Calculated properties

bare Ir(111), Cu atom (in C5H7CuO2; bonded to 2 O, and to 3 Ir of the surface) of the adsorbed product of the step Cu(acac)2 → Cu(acac)* + acac*, coverage 0.98 per nm² by r2SCAN+rVV10 (remark: the product may have lower forms) → shortest Cu–O bond 1.91 angstrom, largest bond length d(Cu–O) 1.92 angstrom, min. Cu-Ir bond length (to surface) 2.49 angstrom, longest Cu–Ir bond length to the surface 2.66 angstrom, Δz above the uppermost heavy atom of the adsorbate-free surface 2.0 angstrom